HSEsol run on tetragonal BaTiP2 (P4/nmm) finished: calculated band gap E_g = 0.00 eV
rVV10 run on triclinic C6Al2Cl10N2S4 (P-1), at 1.5 GPa (remark: doubtful) finished: electron effective mass = 1.69 mₑ